First-principles data

| formula | symmetry | system | method | remark | result |
|---|---|---|---|---|---|
| Fr2AlSb2 | C2/c | Cd incorporated on the Al sublattice (Cd_Al), substitution level 1/6 | r2SCAN+rVV10+SOC | doubtful: the average over energy may be far from the value at the Fermi level itself, and can even change the other way | average DOS within approximately ±0.4 eV of the Fermi level 0.738 states/eV per atom |
| KMo6S8 | R-3 | C incorporated on the S sublattice (C_S) (3-fold site), substitution level 1/16 | r2SCAN meta-GGA | - | average DOS within approximately ±0.4 eV of the Fermi level 0.474 states/eV per atom |
| CuZnCr4S8 | I-4m2 | neutral S-on-Cr antisite defect (S_Cr), supercell of 28 atoms | OFR2 | - | average DOS within approximately ±0.4 eV of the Fermi level 0.215 states/eV per atom; near-E_F spin polarization 86.44 %; total spin moment per cell 20 Bohr magnetons; highest spin magnetic moment among all atomic sites 2.891 Bohr magnetons |
| LaIrPdAs2 | P4/nmm | Sr incorporated on the La sublattice (Sr_La), substitution level 1/8 | optB88-vdW | - | average DOS within approximately ±0.4 eV of the Fermi level 0.476 states/eV per atom |